Computed values

We ran r²SCAN on Ni₅O₈ (C2/m) (remark: not the ground state) and found that its maximum spin magnetic moment on a single atom is 1.571 Bohr magnetons.